First-principles data

Pt3S4Se2 [No. 164], +3% biaxial strain in the (0001) plane by rVV10 → strain energy 19.16 meV/atom, mean biaxial stress (tension positive) 5.093 GPa
PtTe2, sheet, +1% biaxial strain in its plane by PET-OMAD-S (machine-learned potential) → strain energy 1.698 meV/atom, average in-plane stress (tensile positive) 0.597 N/m
MgHf2O5 [No. 63], +2.25% uniaxial strain along [001] by GGA-PBEsol → strain energy 4.113 meV/atom, longitudinal stress in uniaxial tension (+) or compression (−) 4.728 GPa
rock salt NaI, -4.5% uniaxial strain along [111], other dimensions held by MACE-MPA-0 (machine-learned potential) → strain energy 5.470 meV/atom, longitudinal stress in uniaxial tension (+) or compression (−) -1.147 GPa
Mg3CdZn2O6 [Cm], -1.2% biaxial strain in the (001) plane by MACE-MPA-0 (machine-learned potential) → strain energy 2.071 meV/atom, mean biaxial stress (tension positive) -2.179 GPa
CdZnTe2 [No. 156], +3% biaxial strain in the (0001) plane, other dimensions held by GGA-PBEsol → strain energy 15.92 meV/atom, mean biaxial stress (tension positive) 2.692 GPa
Hf4CN3 [No. 65], +3% biaxial strain in the (100) plane by r2SCAN meta-GGA (remark: doubtful) → strain energy 35.74 meV/atom
phenacite-type Ge3N4, +1.5% uniaxial strain along [1-100] by GGA-PBE → strain energy 1.723 meV/atom, longitudinal stress in uniaxial tension (+) or compression (−) 2.845 GPa
Sc4InN5 [No. 166], +1.5% biaxial strain in the (0001) plane, other dimensions held by GGA-PBEsol (remark: doubtful) → strain energy 7.860 meV/atom
Ge2SnSiO8 [No. 6], -1% biaxial strain in the (001) plane by PET-OMat-S+D3(BJ) (machine-learned potential) → strain energy 2.132 meV/atom, mean biaxial stress (tension positive) -3.518 GPa
Ba2Si [No. 225], +1.5% biaxial strain in the (001) plane, other dimensions held by GGA-PBE → strain energy 3.271 meV/atom, mean biaxial stress (tension positive) 0.803 GPa
RuIr3Ni2Si3 [P3m1], -2% uniaxial strain along [0001] by PET-OMAD-S (machine-learned potential) → strain energy 2.410 meV/atom, longitudinal stress in uniaxial tension (+) or compression (−) -2.623 GPa
GaAl6P7 [No. 160], +1% uniaxial strain along [1-100] by revPBE → strain energy 0.861 meV/atom, longitudinal stress in uniaxial tension (+) or compression (−) 1.261 GPa
ZnSnO3 [No. 12], +3% uniaxial strain along [001] by GGA-PBE → strain energy 3.659 meV/atom, longitudinal stress in uniaxial tension (+) or compression (−) 3.304 GPa
Ti3W2Al11 [No. 99], -2.4% uniaxial strain along [110] by PET-OMat-S (machine-learned potential) → strain energy 6.964 meV/atom, longitudinal stress in uniaxial tension (+) or compression (−) -6.250 GPa
Mg5ZnO6 [No. 12], +2% biaxial strain in the (001) plane by GGA-PBE → strain energy 6.796 meV/atom, mean biaxial stress (tension positive) 5.627 GPa
ferroelectric LiNbO3, -1.5% uniaxial strain along [11-20] by GGA-PBE → strain energy 1.177 meV/atom, longitudinal stress in uniaxial tension (+) or compression (−) -2.335 GPa
SrH4O3 [No. 26], +1.6% biaxial strain in the (100) plane by PET-OMat-S+D3(BJ) (machine-learned potential) → strain energy 1.037 meV/atom, mean biaxial stress (tension positive) 1.107 GPa
CaSO4 [F-43m], +0.5% uniaxial strain along [001] by MACE-MPA-0+D3(BJ) (machine-learned potential) → strain energy 0.014 meV/atom, longitudinal stress in uniaxial tension (+) or compression (−) 0.035 GPa
MoIrGe2 [No. 4], -0.8% biaxial strain in the (001) plane by MACE-MPA-0 (machine-learned potential) → strain energy 1.127 meV/atom, mean biaxial stress (tension positive) -1.482 GPa
Bi2Sb2SeTe5 [No. 8], +4.5% uniaxial strain along [010] by PBE+D3(BJ) → strain energy 9.358 meV/atom, longitudinal stress in uniaxial tension (+) or compression (−) 2.067 GPa
Zn2SnSiO6 [No. 146], +1.2% biaxial strain in the (0001) plane by rigid-ion Morse (force field) → strain energy 3.811 meV/atom, mean biaxial stress (tension positive) 4.926 GPa
Pb2FeTaO6 [No. 123], +1.8% shear strain between [110] and [001] by MACE-MPA-0 (machine-learned potential) (remark: not the ground state) → strain energy -0.412 meV/atom, σ_shear 0.745 GPa
CdSb [No. 61], -1.5% biaxial strain in the (001) plane by PBE+D3 → strain energy 3.193 meV/atom, mean biaxial stress (tension positive) -1.185 GPa
tetragonal Zn3P2, +1.5% biaxial strain in the (100) plane by PET-OMat-S (machine-learned potential) → strain energy 3.233 meV/atom, mean biaxial stress (tension positive) 1.817 GPa
Au2BiScO4 [No. 164], -0.75% biaxial strain in the (0001) plane by r2SCAN meta-GGA → strain energy 0.895 meV/atom, mean biaxial stress (tension positive) -0.999 GPa
Ba2H3NO6 [No. 189], +3.6% biaxial strain in the (0001) plane by SevenNet-0 (machine-learned potential) → strain energy 10.22 meV/atom, mean biaxial stress (tension positive) 3.076 GPa
YSc2In2N5 [Immm], +1% biaxial strain in the (100) plane by MACE-MPA-0 (machine-learned potential) → strain energy 2.838 meV/atom, mean biaxial stress (tension positive) 3.511 GPa
CoCl2, sheet, +2% uniaxial strain in its plane, at right angles to a shortest lattice vector, other dimensions held by MACE-MPA-0 (machine-learned potential) → strain energy 1.872 meV/atom, σ2D (uniaxial, tensile positive) 0.821 N/m
Ga5PAs4 [No. 82], -1.5% biaxial strain in the (001) plane by WC → strain energy 3.853 meV/atom, mean biaxial stress (tension positive) -1.855 GPa
WSeS, free-standing 2D crystal, +0.75% uniaxial strain along a shortest lattice vector by Stillinger-Weber (force field) → strain energy 0.632 meV/atom, σ2D (uniaxial, tensile positive) 0.907 N/m
InGaS3 [No. 161], +3% biaxial strain in the (0001) plane, other dimensions held by SevenNet-l3i5+D3(BJ) (machine-learned potential) → strain energy 20.27 meV/atom, mean biaxial stress (tension positive) 4.815 GPa